Computed values

The (111) surface of Rh6Al2B (Fm-3m) (18.0 Å film) was studied in r²SCAN, where its work function equals 4.9 eV.

Within r²SCAN, the (101) surface of Cu3 Sc1 Y2 (#123) (film 15.9 angstroms in thickness) is found to have a work function of 3.4 eV.

Within r²SCAN, the (110) surface of Al1 Co1 Y2 (#123) (film 7.2 angstroms in thickness) is found to have a work function of 3.7 eV.

The (110) surface of NbGa (I41/amd) (7.7 Å film) was studied in HSE06, where its work function equals 4.6 eV.

Within HSE06, the (0001) surface of Al2 Co1 Fe4 (#166) (film 17.3 angstroms in thickness) (remark: doubtful) is found to have a work function of 4.0 eV.

The (100) surface of Ca1 Ge1 Pt2 Si1 (#129) (film 10.6 angstroms in thickness) was studied in HSE06 (remark: doubtful), where its work function equals 4.1 eV.

The (001) surface of Co1 Ni2 Sn4 (#12) (film 5.0 angstroms in thickness) was studied in HSE06 (remark: doubtful), where its work function equals 4.2 eV.

The (110) surface of Co1 Ru3 Si5 W1 (#99) (film 6.2 angstroms in thickness) was studied in r²SCAN (remark: doubtful: the k-mesh, or the interpolation on it, may be too coarse), where its work function equals 4.9 eV.

Within HSE06, the (001) surface of Ti2Pd5 (C2/c) (10.6 Å film) is found to have a work function of 4.0 eV.

Within LDA, the (110) surface of WRhPt (I4mm) (5.8 Å film) is found to have a work function of 5.1 eV.

Within GGA-PBEsol, the (101) surface of Ca1 P1 Ru1 (#129) (film 10.4 angstroms in thickness) (remark: doubtful: the cells may differ in a second way, such as a distortion that only some of them made, so their differences needn't come from the stated change) is found to have a work function of 3.4 eV.

A film with its surfaces parallel to the (11-20) planes of Au2 Ga2 Sn1 Sr1 (film thickness ~9 Å) was studied in r²SCAN, where its work function equals 3.8 eV.

The (001) surface of HfTiSi (P4/nmm) (14.5 Å film) was studied in GGA-PBEsol, where its work function equals 3.4 eV.

The (100) surface of As1 Ca1 Zn1 (#12) (film 9.8 angstroms in thickness) was studied in GGA-PBEsol, where its work function equals 3.3 eV.

Within r2SCAN+rVV10, the (100) surface of Ti2Ru (I4/mmm) (4.6 Å film) is found to have a work function of 3.8 eV.

Within HSE06, the (101) surface of TiRu5Si4 (P4/mmm) (8.6 Å film) is found to have a work function of 4.1 eV.